compound & space group & case & theory & remark & result \\
\hline
β-gallia & - & Si_Ga–Mg_Ga center, charge +1, spin 1/2, on the Ga site with 4 O at a mean 1.84 Å and the Ga site with 6 O at a mean 2.00 Å, about C1 symmetry, nucleus: Ga with 4 O at 1.81 to 1.92 Å, 1.92 Å from the atom with the most spin & PBEsol on HSE06 geometries & the isotropic part lacks core polarization & ⁶⁹Ga isotropic hyperfine coupling -61.0 MHz; ⁶⁹Ga anisotropic hyperfine parameter b (A∥ = a + 2b) 1.40 MHz \\
gaseous GaH2(NEtMe) & - & name: (ethylmethylamido)dihydridogallium & binary-encounter-Bethe (BEB) theory on G0W0 levels//ωB97X-D3(BJ) & not checked against measurements & E(σ_max) for electron-impact ionization 74 eV \\
RuAl & Pm-3m & randomly placed Ru atoms on Al sites, 6.1 per 100 lattice sites, or 12% of the Al sites, begun with parallel moments & GGA-PBEsol & - & minimum interatomic distance r_min for Al-Al pairs 2.88 Å; d_min(Al–Ru) 2.49 Å; minimum interatomic distance r_min for Ru-Ru pairs 2.51 Å \\
gaseous Mo(CO) & - & name: carbonylmolybdenum & CCSD(T)//ωB97X-D3(BJ) & a ground state's spin is unsure & adiabatic EA 1.03 eV \\
antimony tritelluride & R-3m & tetradymite structure, tensile strain along [10-10], remaining stress components zero & r2SCAN+rVV10 & past the first instability in r2SCAN+rVV10 & d(Sb–Te) of the most stretched bond at tensile strain ε = 7.5% 3.095 Å; d(Sb–Te) of the most stretched bond at tensile strain ε = 10% 3.138 Å; d(Sb–Te) of the most stretched bond at tensile strain ε = 11.2% 3.170 Å; d(Sb–Te) of the most stretched bond at tensile strain ε = 12.5% 3.198 Å; d(Sb–Te) of the most stretched bond at tensile strain ε = 15% 3.252 Å; d(Sb–Te) of the most stretched bond at tensile strain ε = 17.5% 3.304 Å \\
reaction Ir(cod)Cp(g) + 67/4 O2(g) → Ir(s) + 12 CO2(g) + CO(g) + 17/2 H2O(g) & - & cod: 1,5-cyclooctadiene & rev-vdW-DF2 & this method missed its lab check, putting depositions too far uphill & electronic energy change of the reaction, ΔE -69.03 eV; ΔG_rxn (200 °C, each gas at 1 bar) -71.25 eV; ΔG_rxn (300 °C, each gas at 1 bar) -71.78 eV; ΔG_rxn (400 °C, each gas at 1 bar) -72.32 eV \\
CoH(PF3) adsorbed on the Co/Si termination of CoSi2(110) & - & - & rev-vdW-DF2 & - & net charge of the adsorbed species by Bader analysis -0.37 e; work function change upon adsorption at one adsorbate per 1.21 nm² -0.01 eV; wavenumber of the stiffest harmonic adsorbate mode 1235 cm^-1 \\
rutile stannic oxide & - & Mg_Sn, total magnetic moment 3 μB for q = +1 and 2 μB for q = 0 & HSE06 hybrid DFT & the same atoms are lower as another defect; the spin is unsure; such values missed their lab check & ħΩ (charge +1, +1/0 configuration coordinate) 30 meV; reorganisation energy λ for q = 0, starting at the q = +1 equilibrium geometry 1.06 eV; electron–phonon coupling strength (Huang–Rhys factor) in charge state 0, from the geometry of charge state +1 26; ħΩ (charge 0, +1/0 configuration coordinate) 35 meV; PL FWHM (0 K, electron capture, initial charge +1) 0.46 eV \\
an N vacancy with added F near the interface of Al2SiO5 on GaN(0001) & - & 0.8 Å into the GaN from interface 2, the N face, (000-1), of GaN against Al2SiO5 & HSE06 hybrid DFT & one site in one model; shallow levels aren't counted; includes a wider rearrangement of the stack; its depth differs with its charge & charge state with minimum formation energy at the GaN VBM 2 e; stable charge state at the CBM of GaN 0.00 e \\
bare ZnO(10-10) in the wurtzite structure & - & ordered monolayer of the carboxylic acid C7H6O2 (R-COOH → RCOO* + H*, R = phenyl, H* on a surface anion), Γ = 2.98 molecules nm⁻², 1/cell & r2SCAN+rVV10 on rev-vdW-DF2 geometries & this kind of calculation missed its lab check; such changes were mostly too negative & work function change upon coating (vacuum level shift, no band bending) -0.84 eV \\
zinc-blende cadmium telluride & - & Ru_Cd, total magnetic moment 4 μB for q = 0 and 3 μB for q = -1 & DD-r2SCAN & such barriers missed their lab check, and real ones can be far lower & ΔEb for electron capture, q = 0 (classical, from potential energy curves along the configuration coordinate) 0.25 eV; ΔEb for e⁻ capture (Marcus), initial charge state 0 0.27 eV; Eb (Marcus), hole capture, q = -1 2.42 eV \\
transition state in the aqueous oxidation of the Ge-Si bond of GeH(SiH3)2-SiH3 (a cluster model of SiGe) by H2SO5 & - & 3 further explicit waters, etchant at 1 mol/L, its parts already together, one-step oxidation; at this point: Ge-O forms, Si-O forms, Ge-Si breaks, O-O breaks and H transfer & B3LYP-D4/C-PCM & - & Ge–Si distance to the leaving group 2.503 Å; absolute value of the imaginary frequency 552 cm^-1; germanium–oxygen separation along the forming bond 2.731 Å; ∠(forming bond, bond to LG) 48 ° \\
a shorted capacitor of polar (Pca21) HfO2 (001) between Ti-ended TiN(111) electrodes & - & 8 cation planes thick, rock-salt TiN strained to fit the film, abrupt single-domain model, polarization counted from cubic fluorite, with 1/2 O removed for each outermost cation at its top interface, polarized away from the top interface & RPBE on r2SCAN+rVV10 geometries & the same calculation in HSE06 missed its lab check & electron injection barrier at the electrode from which the polarization points away 1.14 eV; electron barrier height for polarization directed toward the interface 1.19 eV; depth of the valence-band maximum below the electrode Fermi level (P away from the interface) 3.42 eV; hole SBH at the interface on the head side of the polarization vector 3.37 eV \\
solid Fe(C8H15N2O)2 (C8H15N2O has SMILES CC([O-])=C(C)N=NC(C)(C)C) & - & molecular crystal, space group P21, 6 formula units per primitive cell & rev-vdW-DF2 & - & mean distance between bonded iron and oxygen atoms 1.907 Å; mean distance between bonded iron and nitrogen atoms 1.965 Å; shortest H···H contact between neighboring molecules 2.05 Å; shortest intermolecular nitrogen–hydrogen contact distance 2.64 Å; shortest intermolecular carbon–hydrogen contact distance 2.76 Å; shortest intermolecular iron–carbon contact distance 3.68 Å \\
Ti2AlC & P63/mmc & He trapped at a vacancy of Ti, He next to 3 Ti, one Al atom moved from its own site to a site of Ti & RPBE on rescaled r2SCAN geometries & not checked against measurements; the lone vacancy reconstructs, with one Al atom moved from its own site to a site of Ti & binding energy Eb between the vacancy and the He interstitial (zero-point vibrations omitted, positive if binding is favourable) 1.79 eV; trapping energy of interstitial helium at the vacancy (positive if trapping is favourable, including r2SCAN zero-point energy) 1.80 eV \\
low-density amorphous structure of InGaZnO4 at 4.75 grams per cubic centimetre & - & O atom (of a hydroxyl; neighbours Zn at 2.12 Å (which has 4 O), Zn at 2.13 Å (4 O), In at 2.21 Å (6 O); H at 0.996 Å; 1.0 Å from the defect) at interstitial H (charge +1; as a hydroxyl; nearest metals Zn at 2.5 Å, In at 2.6 Å, Zn at 2.6 Å, In at 2.8 Å and In at 3.0 Å) & r2SCAN with half a core hole & such values missed their lab check; a learned potential made the glass & shift in the O K-edge absorption threshold with respect to the same atom without the defect 1.75 eV; ΔE_centroid (O K-edge XAS, relative to the same atom without the defect) 1.60 eV \\